With PW91, we obtain for Sc2Al3GaN6 (Cm) (remark: doubtful: it includes the strain energy of another functional's geometry) an E_form of -1.19 eV per atom.

With PW91, we obtain for HgZn5S4Se2 (Cm) (remark: doubtful: it includes the strain energy of another functional's geometry) an E_form of -0.63 eV per atom.

Calculations on Pb4SnSe4Te (R3m) with PET-OMat-S (machine-learned potential) yield an E_form of -0.51 eV per atom.

Calculations on TiCrSb2 (P-3m1) with DFT-PBEsol yield an E_form of -0.20 eV per atom.

Calculations on Cd4ZnSe3S2 (Cm) with DFT-PBEsol yield an E_form of -0.61 eV per atom.

Calculations on AlTaO4 (C2/m) with MACE-MPA-0 (machine-learned potential) yield an E_form of -3.11 eV per atom.

With PET-OMAD-S (machine-learned potential), we obtain for YScInN3 (I4mm) an E_form of -1.21 eV per atom.

With optB88-vdW, we obtain for AuCu3-type LaPd3 an E_form of -0.80 eV per atom.

Calculations on Pb4TeSe3 (Pm-3m) with DFT-PBE yield an E_form of -0.51 eV per atom.

With DFT-PBEsol, we obtain for Zn2GaAl3O8 (R-3m) an E_form of -2.49 eV per atom.

Calculations on InGaSb2 (Cm) with r²SCAN+D3(BJ)-ATM (remark: doubtful: it includes the strain energy of another functional's geometry) yield an E_form of 0.01 eV per atom.

With SevenNet-0 (machine-learned potential), we obtain for VMnAlB2 (Amm2) an E_form of -0.61 eV per atom.

With PBE+D3(BJ), we obtain for In2SeS (R3m) an E_form of -0.53 eV per atom.

With DFT (LDA), we obtain for InScO3 (C2/m) (remark: doubtful: it includes the strain energy of another functional's geometry) an E_form of -2.79 eV per atom.

With DFT-r2SCAN, we obtain for Al5In3P3As2Sb3 (Pm) an E_form of -0.39 eV per atom.

With DFT-PBEsol, we obtain for low-cristobalite AlPO4 (C2221) an E_form of -2.68 eV per atom. Measurements on AlPO4 (phase not stated) find a formation enthalpy of -2.9949 eV/atom (single crystal, 298 K).

Calculations on Mn3Co3S2O4 (C2/m) with DFT-PBEsol (remark: doubtful) yield an E_form of -0.74 eV per atom.

With SCAN, we obtain for Ga2AlPAs2 (Cm) (remark: doubtful: it includes the strain energy of another functional's geometry) an E_form of -0.48 eV per atom.

Calculations on HfTiSe4 (C2/m) with PET-OMAD-S (machine-learned potential) (remark: doubtful: it includes the strain energy of another functional's geometry) yield an E_form of -1.22 eV per atom.

Calculations on Al5BO (C2) with SCAN (remark: doubtful: it includes the strain energy of another functional's geometry) yield an E_form of -0.46 eV per atom.

With DFT (LDA), we obtain for a two-dimensional crystal of Bi3Se4 (R-3m) (1 layer) an E_form of -0.22 eV per atom.

With vdW-DF, we obtain for HfSnSi2O8 (P1) an E_form of -2.57 eV per atom.

With RPBE, we obtain for B1 AgCl (remark: doubtful: it includes the strain energy of another functional's geometry) an E_form of -0.40 eV per atom. As measured, it has a formation enthalpy of -127 kJ/mol, or -0.6581 eV/atom (cubic, 298 K).

With DFT-PBE, we obtain for Ba2Se3S (P1) an E_form of -1.42 eV per atom.